Computed values

- CuAlBr4 in P-42c, Sn substituting for Al, 1 in 4: DFT-HSE06 (remark: doubtful) total magnetization of the cell 0.000 Bohr magnetons, highest spin magnetic moment among all atomic sites 0.000 Bohr magnetons
- Ir3Se2Te4 in C2/m, #12: DFT-r2SCAN volume 23 Å³ per atom
- Sr2PdZn in R3m, neutral Zn-on-Pd antisite, 28-atom cell, from the pure elements: DFT-r2SCAN formation energy 1.1 eV
- NbTi3Zr3N7 in Cm, #8, substitutional C on the N site (CN) (site 1 of 7), 1/21 substitution: DFT-r2SCAN unit cell dimension a 10.37 Å, b-axis lattice constant 3.133 Å, length of lattice vector c 9.389 Å, average distance from the impurity site to the 6 nearest atoms 2.170 Å, volume change per atom 0.346 %